DFT results

We ran r²SCAN on ZrNiSi₂ in Cmcm and found that its modulus of elasticity in shear is 80 GPa and its Young's modulus of elasticity is 207 GPa. When Nb₂Au₃ in I4/mmm is calculated with r2SCAN+rVV10, the modulus of elasticity in shear is 62 GPa and the Young's modulus of elasticity is 167 GPa. We ran r2SCAN+rVV10 on CaNb₄O₈ in Cm and found that its modulus of elasticity in shear is 101 GPa and its Young's modulus of elasticity is 256 GPa. When Fe₆CoGe in I4/mmm is calculated with r²SCAN, the modulus of elasticity in shear is 76 GPa and the Young's modulus of elasticity is 200 GPa. When Pb₂ZrSe₄ in Pbam is calculated with r2SCAN+rVV10, the modulus of elasticity in shear is 18 GPa and the Young's modulus of elasticity is 47 GPa. We ran r²SCAN on Lu₃Th in P6₃/mmc and found that its modulus of elasticity in shear is 30 GPa and its Young's modulus of elasticity is 74 GPa. We ran r²SCAN on Mg₃₆Ir₁₇Au in P4/mmm and found that its modulus of elasticity in shear is 53 GPa and its Young's modulus of elasticity is 131 GPa. We ran r²SCAN on Ce₄Ni₃Ga in Pmm2 and found that its modulus of elasticity in shear is 14 GPa and its Young's modulus of elasticity is 39 GPa. When Fe₂Zn₁₁ in I4̄3m is calculated with r²SCAN, the modulus of elasticity in shear is 52 GPa and the Young's modulus of elasticity is 134 GPa. We ran r2SCAN+rVV10 on PuPS₄ in P1̄ and found that its modulus of elasticity in shear is 11 GPa and its Young's modulus of elasticity is 28 GPa. We ran GGA-PBEsol on CsCl-type LiPd and found that its modulus of elasticity in shear is 30 GPa and its Young's modulus of elasticity is 82 GPa. We ran r²SCAN on Nb₂Sb₄O₁₅ in P2₁ and found that its modulus of elasticity in shear is 30 GPa and its Young's modulus of elasticity is 76 GPa. We ran r²SCAN on V2MoRe in Fm-3m and found that its modulus of elasticity in shear is 118 GPa and its Young's modulus of elasticity is 310 GPa. We ran r²SCAN on CoAl₇Si₈O₂₈ in P1 and found that its modulus of elasticity in shear is 85 GPa and its Young's modulus of elasticity is 212 GPa. When brannerite-type ZnV2O6 in C2/m is calculated with r²SCAN, the modulus of elasticity in shear is 37 GPa and the Young's modulus of elasticity is 93 GPa. When Pt2In3 in P-3m1 is calculated with r2SCAN+rVV10, the modulus of elasticity in shear is 49 GPa and the Young's modulus of elasticity is 131 GPa.